First-principles data

formula & space group & case & theory & relative change in the (0001) interplanar spacing [%] \\
\hline
Mg₂CdZnO₄ & P3m1 & +2.4% equibiaxial strain in (0001) & DFT (r2SCAN) & -2.900 \\
Nb₃CoNi₂Si₃ & P3m1 & -0.5% equibiaxial strain in (0001) & DFT (r2SCAN) & 0.493 \\
MgCd₃SSe₃ & P3m1 & -3% equibiaxial strain in (0001) & hybrid DFT (HSE06) & 2.611 \\
Rb₂CaSe₂O₈ & R3̄m & -0.75% equibiaxial strain in (0001) & hybrid DFT (HSE06) & 0.478 \\
Cr₂S₃Se & P3m1 & -0.5% equibiaxial strain in (0001) & r²SCAN+D3(BJ) & 0.355 \\
InScZnO4 & R3m & -2% biaxial strain in the (0001) plane & DFT (r2SCAN) & 1.610 \\
ZrTi2Pt3Si3 & P3m1 & -2% biaxial strain in the (0001) plane & hybrid DFT (HSE06) & 1.613 \\
Hf₄AlC₂Se & P6̄m2 & -0.75% equibiaxial strain in (0001) & DFT (r2SCAN) & 0.425 \\
SnSi₇C₂Ge₆ & R3m & +0.8% equibiaxial strain in (0001) & DFT (r2SCAN) & -0.263 \\
Rh₄NiCu₅ & P3m1 & -1% equibiaxial strain in (0001) & DFT-PBEsol & 0.732 \\
Na₂BePbP₂ & P3m1 & -3% equibiaxial strain in (0001) & hybrid DFT (HSE06) & 1.133 \\
Ti₃PtS₈ & R3̄m & +4.5% equibiaxial strain in (0001) & HSE06+D3 & -2.499 \\